Simulation summary

| Crystal | Symmetry | Case | Functional | Remark | Result |
|---|---|---|---|---|---|
| amorphous InGaZnO4 with 6.9 OH per nm² | - | surface O atom (bonded to H and In; accepting an H bond from F; 0.2 Å above the adsorbate-free surface's top heavy atom) beside intact adsorbed HF, coverage 0.86 per nm² | r2SCAN on r2SCAN+rVV10 geometries | one small patch, and a learned potential made the glass; the surface is metastable, as it has a lower form; at best metastable, as a reacted form is lower; a bond of the surface opens | Bader charge on O in the ground state -1.30 e; QTAIM charge of O in the presence of the core hole, including the hole's charge -0.79 e |
| hexagonal La2O3 | P-3m1 | Ge on La's site, charge -2, spin 1/2, about C1 symmetry, nucleus: La with 7 O at 2.34 to 2.81 Å, 3.89 Å from the atom with the most spin | PBEsol on HSE06 geometries | this charge is never the stable one | N↑ − N↓ in the atom's Voronoi cell 0.007 electrons |
| Cu diffusion along the coincident-site Ir(111)/SiO₂(0001) heterointerface (O-terminated α-quartz SiO₂) | - | lattices matched 13:4 by surface cells, in-plane rotation 13.9°, SiO₂ lattice strained to fit by -0.4% and -0.4% | RPBE | the same calculation in r2SCAN missed its lab check; an idealized interface | activation energy Q for diffusion parallel to [1̄01], incl. any defect formation 1.36 eV; activation energy Q for diffusion parallel to [12̄1], incl. any defect formation 1.36 eV; activation energy difference relative to bulk diffusion, along the easiest direction -2.45 eV; activation energy in the easiest direction minus the bulk value, plus the segregation energy -3.54 eV |
| Sn_5 cluster supported on a WS₂ monolayer | - | adsorption only, no surface reaction | rev-vdW-DF2 | the same calculation in r2SCAN+rVV10 missed its lab check | energy change on going from the flat-lying to the heaped or upright form -0.77 eV |